{"compound": "glassy Al2SiO5", "system": "reaction Al-O + HBr → Al-Br + H-O of one molecule with one Al-O bond, at one 1.92 Å bond picked for a low transition state and for a low product, with the attacked Al bonded to 5 O, and the leaving O to 3 Al at angles of 124° and 127° to the bond, in the product", "method": "r2SCAN+rVV10", "remark": "a learned potential made the glass; other bonds change too", "net Bader charge of the aluminum atom under attack [e]": 2.48, "net atomic charge of the leaving O from Bader analysis [e]": -1.52, "net Bader charge on the reacting molecule's Br [e]": -0.72, "Bader effective charge of the H atom that undergoes transfer [e]": 0.61}
{"compound": "glassy LaAlO3", "system": "reaction Al-O + H2S → Al-SH + H-O of one molecule with one Al-O bond, final state, representative 1.78 Å Al–O bond, attacked Al with 4 O neighbours, leaving O with 2 Al + 2 La neighbours at 95°, 100°, 135° to the bond", "method": "r2SCAN+rVV10", "remark": "a learned potential made the glass; other bonds change too; the molecule falls apart with no barrier", "net Bader charge of the aluminum atom under attack [e]": 2.48, "net atomic charge of the leaving O from Bader analysis [e]": -1.46, "net Bader charge on the reacting molecule's S [e]": -0.75, "Bader effective charge of the H atom that undergoes transfer [e]": 0.61}
{"compound": "amorphous Al3O3N", "system": "reaction Al-N + HCl → Al-Cl + H-N of one molecule with one Al-N bond, at one 1.89 Å bond picked as typical, with the attacked Al bonded to 2 O and 2 N, and the leaving N to 4 Al at angles of 95°, 105° and 127° to the bond, before the molecule comes", "method": "r2SCAN+rVV10", "remark": "a learned potential made the glass", "net Bader charge of the aluminum atom under attack [e]": 2.44, "net atomic charge of the leaving N from Bader analysis [e]": -2.39}
{"compound": "amorphous Zr2Al2O7", "system": "reaction Al-O + H2 → Al-H + H-O of one molecule with one Al-O bond, at one 1.83 Å bond picked as typical, with the attacked Al bonded to 5 O, and the leaving O to 2 Al and 1 Zr at angles of 105° and 152° to the bond, before the molecule comes", "method": "r2SCAN+rVV10", "remark": "a learned potential made the glass", "net Bader charge of the aluminum atom under attack [e]": 2.51, "net atomic charge of the leaving O from Bader analysis [e]": -1.54}
{"compound": "glassy HfAl2O5", "system": "reaction Al-O + HCl → Al-Cl + H-O of one molecule with one Al-O bond, single bond site chosen for a low-lying transition state (Al–O, 1.99 Å), Al attacked with 5 O bonded, O leaving with 2 Al and 1 Hf bonded at 86° and 130° to the bond, in the final (product) state", "method": "r2SCAN+rVV10", "remark": "a learned potential made the glass; other bonds change too; the molecule falls apart with no barrier", "net Bader charge of the aluminum atom under attack [e]": 2.49, "net atomic charge of the leaving O from Bader analysis [e]": -1.40, "net Bader charge on the reacting molecule's Cl [e]": -0.77, "Bader effective charge of the H atom that undergoes transfer [e]": 0.65}